Calculated properties

NOPF6 [Cc, no. 9] by the Bethe-Salpeter equation for an X-ray absorption spectrum (on r2SCAN's bands) -> BSE absorption cross-section at the first O K-edge peak 10.23 Mb